| compound | symmetry | system | theory | remark | highest phonon wavenumber at q = 0 (without LO–TO splitting) [cm⁻¹] |
|---|---|---|---|---|---|
| Zn2SSe | P63mc | +1% biaxial strain parallel to (0001) | DFT (PBE) | without LO-TO splitting | 314 |
| PdInSn2 | P-3m1 | - | PET-OMat-S (machine-learned potential) | without LO-TO splitting | 176 |
| Li2GeWTe6 | R3 | - | PET-MAD-S 1.6 (machine-learned potential) | without LO-TO splitting | 334 |
| Hg4STe3 | P-4m2 | - | Stillinger-Weber (force field) | without LO-TO splitting | 324 |
| mercury peroxide | Pa-3 | - | MACE-MPA-0 (machine-learned potential) | without LO-TO splitting | 753 |
| beryllium sulfide | F-43m | constrained to the BeSe lattice | PET-MAD-S 1.6 (machine-learned potential) | without LO-TO splitting | 438 |
| BaSnHf2O6 | P4/mmm | - | DFT (PBEsol) | without LO-TO splitting | 771 |
| GaAlSeS | P3m1 | -1.2% biaxial strain in the (0001) plane | PBE+D3(BJ) | without LO-TO splitting | 481 |
| In3Ga2AlSb6 | Cm | - | PET-OMAD-S (machine-learned potential) | without LO-TO splitting | 299 |
| YAlN2 | P-6m2 | - | SevenNet-l3i5+D3(BJ) (machine-learned potential) | without LO-TO splitting | 650 |
| Zr3Ta3Al2C4 | P3m1 | - | MACE-MPA-0 (machine-learned potential) | without LO-TO splitting | 631 |
| TaSi3C4 | P3m1 | - | GFN1-xTB (tight binding) | without LO-TO splitting | 785 |
| TaMoN2 | P-6m2 | - | MACE-MPA-0 (machine-learned potential) | without LO-TO splitting | 489 |
| W3MoSe12 | P4mm | - | PET-MAD-S 1.6 (machine-learned potential) | doubtful: it relaxed to a cell whose proportions differ from the given one's by over 8%; without LO-TO splitting | 348 |
| Zn5SSe3Te | Imm2 | +1.6% (001) biaxial strain, out-of-plane dimension fixed | DFT (PBE) | without LO-TO splitting | 265 |
| SrAg4Bi2 | R-3m | - | revPBE | without LO-TO splitting | 117 |
| GeSi7 | Pmm2 | at 2 GPa | DFT (LDA) | without LO-TO splitting | 523 |
| FeCo2NiB4 | Amm2 | - | PET-OMat-S (machine-learned potential) | without LO-TO splitting | 714 |
| MgZn2O3 | P3m1 | -0.75% biaxial strain parallel to (0001) | rigid-ion Morse (force field) | without LO-TO splitting | 692 |
| Ni2PI | P-6m2 | - | vdW-DF-cx | without LO-TO splitting | 309 |
| NbSi3C2Ge2 | P3m1 | - | MACE-MPA-0 (machine-learned potential) | without LO-TO splitting | 768 |
| Zr3WN4 | P-6m2 | - | PET-OMAD-S (machine-learned potential) | without LO-TO splitting | 626 |
| Ru3MnO8 | C2/m | - | PET-OMat-S (machine-learned potential) | without LO-TO splitting | 659 |
| YbSi | Cmcm | uniaxial strain ε = +0.8% along [100] | DFT (PBEsol) | without LO-TO splitting | 395 |
| β-tungsten carbide | - | - | DFT (PBEsol) | without LO-TO splitting | 422 |
| Mg2SSe | P-4m2 | uniaxial strain ε = +0.5% along [110] | DFT (PBEsol) | without LO-TO splitting | 325 |
| LiGaAsCl | I212121 | +2% biaxial strain in the (010) plane | PET-MAD-S 1.6+D3(BJ) (machine-learned potential) | without LO-TO splitting | 338 |
| W2TiGeSi5 | I4mm | - | PET-MAD-S 1.6 (machine-learned potential) | without LO-TO splitting | 423 |
| B2NSb | P-6m2 | - | rev-vdW-DF2 | without LO-TO splitting | 1025 |
| SnGeSSe3 | - | atomically thin sheet | PET-OMat-S+D3(BJ) (machine-learned potential) | without LO-TO splitting | 319 |
| gallium niobate | Cmmm | - | DFT (PBE) | without LO-TO splitting | 775 |
| Rb2AgInCl6 double perovskite | - | constrained to the Cs2AgInCl6 lattice | DFT (PBEsol) | without LO-TO splitting | 277 |